First-principles data

At the Meep, on r2SCAN level, BaCu8P4 [I4/m] shows a wire-grid extinction ratio at 193 nm of 22.3 dB and a wire-grid transmittance at 193 nm of 27 %.
At the Meep, on r2SCAN+rVV10 with the gap of HSE06 level, spinel Sn3N4 (gap: HSE06, wavelength: 193, period: 100, width: 30, height: 200) shows a wire-grid extinction ratio at 193 nm of 42.7 dB and a wire-grid transmittance at 193 nm of 8 %.